At the MACE-MPA-0 (machine-learned potential) level, Co3IrMoNi3 [P-4m2, No. 115] shows a volume of 12 Å³/atom. According to r²SCAN, AlCu2Ga5Gd2 [Amm2, No. 38] has a formation energy of -0.5 eV/atom. According to r²SCAN, As4B2Ga3Sb [Cm, No. 8] has a formation energy of -0.1 eV/atom. At the BEEF-vdW level, AgCu2Sn4 [C2/m, No. 12] (with the lattice vectors of NiCu2Sn4) shows a density of states within about 0.2 eV of the Fermi level of 0.345 states/eV per atom. At the PET-OMat-S (machine-learned potential) level, Ti7Fe4Co2 [C2/m] shows a volume of 14 Å³/atom. At the r2SCAN+D4 level, BiCs2Na [P6_3/mmc, No. 194] (remark: doubtful) shows a hole mass (harmonic mean over directions) of 0.825 m_e. According to mBEEF, Au4Ba2GaZn3 [P-4m2, No. 115] ((001) in-plane biaxial strain of +4.5%, no out-of-plane cell relaxation) has a density of states within about 0.2 eV of the Fermi level of 0.385 states/eV per atom. According to r²SCAN, HfMo4O16Zr [C2, No. 5] (-0.5% isotropic strain within the (001) plane) has a longest distance from Hf to its first shell of neighbours of 2.271 Å and a strain normal to the (001) plane of 0.374 %.